{"compound": "low-cristobalite SiO₂ (101) facet carrying trimethylsilyloxy groups at 2.4/nm² and OH at 2.4/nm²", "system": "surface Si atom (bonded to O and 2 C, and to O of the adsorbate; 1.3 Å below the adsorbate-free surface's top heavy atom) beside reacted MeCHO (turned into C3H7O (with CH3 from the slab, on Si)), surface coverage 0.61 nm⁻²", "method": "r2SCAN on r2SCAN+rVV10 geometries", "remark": "one of several forms of this termination; other products may be lower", "Bader charge of Si (ground state) [e]": 3.01, "Bader charge of Si (with the core hole, counting its charge) [e]": 2.60}
{"compound": "amorphous-phase InGaZnO₄", "system": "O atom (bonded to 1 In and 2 Ga; to 2 In and 2 Ga without the defect; 2.78 Å from the defect) at interstitial H (charge -1; as a hydroxyl; nearest metals Zn at 2.3 Å, Ga at 2.4 Å, Zn at 2.6 Å, Ga at 2.7 Å and Zn at 2.7 Å)", "method": "r²SCAN", "remark": "not checked against measurements; a learned potential made the glass; the structure isn't a minimum in HSE06; it may ionize in a larger cell; metals trap two of the electrons, and in HSE06 such forms are almost never as stable as charge +1; includes a lasting rearrangement of the glass; without the cell's charged background, about 0.2 eV higher per unit of positive charge; with the core hole its sign may differ", "initial-state O 1s binding-energy shift (relative to its element's mean in the defect-free film) [eV]": -0.19, "initial-state O 1s binding-energy shift (relative to the same atom without the defect) [eV]": -0.09}
{"compound": "beta-trisilicon tetranitride", "system": "Os(Si) defect, μ_tot(q = -1) = 1 μB, μ_tot(q = -2) = 0 μB, q = -2 in a metastable atomic configuration", "method": "r²SCAN", "remark": "one charge is never the lowest (negative U); a lower electronic state was found; such values missed their lab check", "emission width at 0 K (hole capture at charge -2) [eV]": 0.49}
{"compound": "NH₂* on Ru(101̄1)", "system": "0.93 nm² of surface per periodic cell", "method": "optB88-vdW//rev-vdW-DF2", "mean formation energy per adsorbate (1.1 per nm², against NH3(g) and H2(g)) [eV]": -1.02, "mean formation energy per adsorbate (4.3 per nm², against NH3(g) and H2(g)) [eV]": -0.98, "mean formation energy per adsorbate (7.6 per nm², against NH3(g) and H2(g)) [eV]": -0.82, "mean formation energy per adsorbate (9.7 per nm², against NH3(g) and H2(g)) [eV]": -0.75, "mean formation energy per adsorbate (10.8 per nm², against NH3(g) and H2(g)) [eV]": -0.61, "mean formation energy per adsorbate (11.9 per nm², against NH3(g) and H2(g)) [eV]": -0.45}
{"compound": "ScAl", "space_group": "Pm3̄m, no. 221", "system": "Clᵢ defect, energetically preferred site, Cl with 2 Al and 4 Sc neighbors", "method": "r²SCAN", "shortest Cl-Al distance [Å]": 2.28, "shortest Cl-Sc distance [Å]": 2.46, "distance of Cl from the nearest ideal Al site [Å]": 1.69}
{"compound": "O-covered Mo(110) (0.50 ML, threefold sites, 2×1)", "system": "C atom (bonded to 3 H and Hf) of intact adsorbed HfCp2Me2, surface coverage 0.89 nm⁻²", "method": "r2SCAN+rVV10", "remark": "at best metastable, as a reacted form is lower", "bond length C-H [Å]": 1.10, "bond length C-Hf [Å]": 2.24, "height above the adsorbate-free surface's top heavy atom [Å]": 3.2}
{"compound": "ZnCl₂ on hydroxylated α-Al₂O₃(0001) with 15.3 bridging OH per nm²", "system": "non-dissociative adsorption, θ = 0.73 nm⁻²", "method": "rev-vdW-DF2//r2SCAN+rVV10", "remark": "not checked against measurements", "adsorption energy (negative if bound) [eV]": -1.59}
{"compound": "O vacancy occupied by a single H atom in amorphous In-Ga-Zn-O (In:Ga:Zn = 1:1:2)", "system": "24 potential electron traps sampled, Fermi level at the conduction band bottom", "method": "r²SCAN", "remark": "a learned potential made the glass; not checked against measurements", "share of sites whose stable charge is +1 [%]": 100}